DFT results

With PBE, we obtain for monoclinic GeSiCSn [Cm] (+1% uniaxial strain along [001]) a longest Si–neighbour distance in the first coordination sphere of 1.866 Å.
Calculations on monoclinic ordered PbGe₀.₅Si₂.₅ [Cm] (-2% uniaxial strain along [010]) with r2SCAN yield a longest Si–neighbour distance in the first coordination sphere of 2.613 Å and an average transverse strain of 0.470 %.